- monoclinic CaTi2O5 (C2, monoclinic): HSE06 calculated least direct gap 4.30 eV, calculated band gap with spin-orbit coupling 3.61 eV
- Rb2Y2UTe6 (C2/m): r²SCAN+rVV10 calculated least direct gap 0.78 eV, calculated band gap with spin-orbit coupling 0.57 eV
- Ti2TaO6 (C2/m): HSE06 calculated least direct gap 1.44 eV, calculated band gap with spin-orbit coupling 1.41 eV
- tetragonal RaIF (P4/nmm, tetragonal): HSE06 calculated least direct gap 5.20 eV, calculated band gap with spin-orbit coupling 4.79 eV, calculated least direct gap with spin-orbit coupling 4.79 eV
- orthorhombic Al2SnO5 (Cmcm, orthorhombic): HSE06 calculated least direct gap 5.23 eV, calculated band gap with spin-orbit coupling 5.10 eV, calculated least direct gap with spin-orbit coupling 5.23 eV
- Sr2Fe2OS2F2 (I4/mmm): GW (G0W0@r²SCAN) calculated least direct gap 1.42 eV, calculated band gap with spin-orbit coupling 1.41 eV, quasiparticle weight at valence top 0.62, quasiparticle weight at conduction bottom 0.66
- hexagonal Rb2Te (P6_3/mmc, hexagonal): r²SCAN+rVV10 calculated least direct gap 2.03 eV, calculated band gap with spin-orbit coupling 1.93 eV; vs measured: Rb2Te (phase not stated): band gap 3.3 eV
- Bi2Cu(SeO3)4 (P21/c): r2SCAN calculated least direct gap 2.16 eV, calculated band gap with spin-orbit coupling 1.64 eV